Simulation summary

| crystal | symmetry | method | result | experiment |
|---|---|---|---|---|
| Ca3SbBO3 | P6_3/mmc, No. 194 | HSE06 hybrid DFT | theoretical least direct gap 3.22 eV | - |
| Cu2In2SiS6 | Cc | r2SCANh | theoretical least direct gap 1.54 eV; density 4.19 g/cm³; energy above competing phases 44 meV/atom | Cu2In2SiS6 (monoclinic): density = 4.2342 g/cm³ (X-ray density) |